Simulation summary

## hydroxylated α-cristobalite SiO2(101) (single silanols, 4.9 OH/nm²), band of the twist of CH2 bonded to two C (mixed with the rock of CH3 bonded to C; bend of CH bonded to two C and Ru; one mode per cell) at the reacting site after the step O-H* + Ru(EtCp)(dmpd) → O-Ru(EtCp)* + Hdmpd (dmpd = 2,4-dimethylpentadienyl), 1.6 nm² surface cell
r2SCAN+rVV10 results
remark: the product may have lower forms
share of the named motion in the band: 53 %